## TiGeO$_{4}$ (space group I4$_{1}$md), B-on-Ge substitution (BGe), 1/8 substitution
hybrid DFT (HSE06) results
calculated widest gap in the density of states around E$_{F}$: 3.144 eV
calculated E$_{gap}$ (HOMO-LUMO): 0.000 eV

## WMoS3Se (space group P2/m)
HSE12s results
calculated bandgap: 1.36 eV

## KCs$_{4}$H$_{5}$, slab cut parallel to the (11$\bar{2}$0) plane, thickness t ≈ 9 Å (ordered-cell indices), Li substitution at the outermost Cs sites
hybrid DFT (HSE06) results
E$_{vac}$ − E$_{CBM}$: 0.78 eV

## FeZr$_{2}$Si$_{2}$ (space group P4/mbm)
optB88-vdW results
electronic density of states near the Fermi level (within about 0.2 eV): 0.557 states/eV per atom

## In$_{3}$Au$_{12}$Cr (space group P4/mmm)
DFT-PBEsol results
electronic density of states near the Fermi level (within about 0.4 eV): 0.379 states/eV per atom
spin polarisation of the electronic states near the Fermi level: -0.42 %
largest local spin magnetic moment μ$_{spin}$: 3.740 μ_B

## TiSnAg$_{2}$S$_{4}$ (space group Pmn2$_{1}$), (010) surface, thickness t = 13.1 Å
PET-OMat-S (machine-learned potential) results
specific surface energy: 0.12 J/m^2

## K3NbSe2Te2 (space group Fmm2), (110) surface, 20.2 Å film
optPBE-vdW results
remark: doubtful: it includes the strain energy of another functional's geometry
specific surface energy: 0.28 J/m^2

## Ce3InC (space group R-3m), Hg substituting for In, 1 in 7
DFT (r2SCAN) results
electronic density of states near the Fermi level (within about 0.4 eV): 1.224 states/eV per atom
spin polarisation of the electronic states near the Fermi level: 45.04 %
total magnetic moment per cell: 16.3 μ_B
largest local spin magnetic moment μ$_{spin}$: 0.716 μ_B